Simulation summary

formula & symmetry & case & functional & index of refraction at 589 nm (excitons included) & experimental value \\
\hline
Ga1 Ge1 I1 O6 & P312 & - & G0W0+BSE & 2.427 & - \\
gamma-Si3N4 & Fd-3m & +4.5% uniaxial strain parallel to [111] & HSE06+BSE & 2.302 & unstrained Si3N4 (amorphous): refractive index = 2.05 \\
MgSiO3 post-perovskite & Cmcm & +2% uniaxial strain parallel to [010] & HSE06+BSE & 1.859 & unstrained MgSiO3 (phase not stated): refractive index = 1.65 (at 589 nm) \\
Ga2 Mg1 N4 Si1 & I-42m & (001) in-plane biaxial strain of -1.5% & G0W0+BSE & 2.221 & - \\
Lu1 Na1 O2 & P63/mmc & at p = 4 GPa & HSE06+BSE & 1.997 & - \\
3C-AlN & - & (001) in-plane biaxial strain of -1.5% & HSE06+BSE & 2.278 & unstrained AlN (P63mc): refractive index = 2.15 (at 413.3 nm) \\
c-BP & - & - & HSE06+BSE & 3.225 & refractive index = 3.34 (at 458 nm, 298 K, Brewster angle) \\
Cs2CaCl2I2 & I4/mmm & - & HSE06+BSE & 1.925 & - \\
Mg4ZnO5 & I4/mmm & +2.4% biaxial strain in the (001) plane, other dimensions held & HSE06+BSE & 1.923 & - \\
InAlS3 & R3c & -4.5% uniaxial strain along [0001], other dimensions held & HSE06+BSE & 2.989 & - \\
cubic perovskite RbTaO3 & - & constrained to the KTaO3 lattice & HSE06+BSE & 2.411 & - \\
Br1 I2 P1 Zn3 & Pm & - & HSE06+BSE & 2.654 & - \\
CdBe3S3Se & Pmm2 & +3% uniaxial strain along [100], other dimensions held & HSE06+BSE & 2.516 & - \\
Nb1 O3 Tl1 & P4mm & - & evGW0+BSE & 2.345 & - \\
Mg4HfGeO8 & F-43m & - & HSE06+BSE & 1.889 & - \\
Al2 In1 N3 & I-4m2 & -1.5% uniaxial strain parallel to [110] & HSE06+BSE & 2.479 & - \\
Ac1 N4 P1 Zn2 & I-42m & (100) in-plane biaxial strain of +2.25% & HSE06+BSE & 2.575 & - \\
Al1 N2 Sc1 & R-3m & at p = 12 GPa & HSE06+BSE & 2.834 & - \\
Al2 O3 & R3m & - & HSE06+BSE & 1.837 & Al2 O3 (sapphire, R-3c): refractive index = 1.769 (at 589.3 nm, 293 K) \\
ilmenite-type CaSnO3 & - & (0001) in-plane biaxial strain of -1% & HSE06+BSE & 2.005 & - \\
ScInAl2N4 & P2/m & - & HSE06+BSE & 2.679 & - \\
Mg1 O2 Zn1 & I41/amd & (001) in-plane biaxial strain of -1.5% & G0W0+BSE & 1.934 & - \\
zinc-blende BeSe & - & (001) in-plane biaxial strain of +3% & HSE06+BSE & 2.648 & - \\
rock-salt ZnO & Fm-3m & +1.8% shear strain between [110] and [001] & HSE06+BSE & 2.229 & unstrained ZnO (zincite, P63mc): refractive index = 2 \\